formula, system, functional, remark, result
amorphous SiO2 with 4.1 OH per nm², "reaction O-H* + HfCp2Me2 → O-Hf(C5H5)2Me* + CH4 (HfCp2Me2 = bis(cyclopentadienyl)dimethylhafnium) at a full inhibitor layer of acetic acid (bound by AcOH + OH* → C2H3O2* + H2O; 3.4 per nm²), 1.45 nm² cell", ωB97M-V//r2SCAN+rVV10, not checked against measurements; a spectator ligand has slipped on or left its metal; one patch of a glass that a learned potential made; the slab has a lower form, reaction energy from the separated reactants to the adsorbed products -0.70 eV; E(separated products) − E(separated reactants) -0.54 eV
amorphous In-Ga-Zn oxide (In:Ga:Zn = 1:2:1), "O atom (bonded to 2 Ga and 1 Zn; 3.82 Å from the defect) at an O vacancy holding two H (charge +2; as one H on metal and a hydroxyl; the missing O was bonded to 2 In, 1 Ga and 1 Zn; nearest metals Zn at 2.0 Å, Ga at 2.1 Å, In at 2.5 Å, In at 2.9 Å and Ga at 3.2 Å)", r²SCAN, such values missed their lab check; a learned potential made the glass, ¹⁷O quadrupolar coupling constant C_Q 5.06 MHz; asymmetry parameter η of the electric field gradient tensor 0.53
"samarium-doped ZrO2, monoclinic P21/c polymorph, 6.25% cation-site substitution, 1.56% of O sites vacant as compensation", "fully relaxed, single Zr30Sm2O63 SQS", r2SCAN+rVV10, -, lattice parameter β of the monoclinic cell 99.1 deg; volume per cation site 35.72 Å³
"Mo/TaN/Mo via interface, bcc Mo(110) on both sides, with 11 atomic planes of Ta-terminated rock-salt TaN(111)", "bottom/middle/top, surface cell ratio 6:5:6, ε_max = 0.9%, in-plane rotation of close-packed rows between adjacent crystals 19° (lower interface), 19° (upper interface)", r2SCAN + Landauer transport, this method missed its lab check on sharp joins of pure metals; an idealized interface, AR 2.69 fΩ m²; average electron reflection coefficient 76.0 %; Landauer–Büttiker conductance per unit area 0.2820 ×10¹⁵ S/m²